DFT results

| crystal | space group | theory | remark | energy of formation [eV/atom] |
|---|---|---|---|---|
| GaAl₂PSb₂ | No. 8 | r2SCAN-L | doubtful: it includes the strain energy of another functional's geometry | -0.35 |
| NiSbAs | Pmn21 | MACE-MPA-0 (machine-learned potential) | - | -0.22 |